tetragonal MnMo3Ta4 (P4/mmm) by r2SCAN => nearest neighbours (Ta–Mn) 2.70 Å, nearest neighbours (Ta–Mo) 2.76 Å
rhombohedral Cu3BiCs2F12 (R-3m) by r2SCAN => nearest neighbours (Cu–F) 1.92 Å, nearest neighbours (Bi–F) 2.29 Å, nearest neighbours (Cs–F) 3.08 Å